With PBEsol, we obtain for tetragonal Al$_{3}$P$_{2}$As in I$\bar{4}$m2 an enthalpy of formation of -0.52 eV atom⁻¹.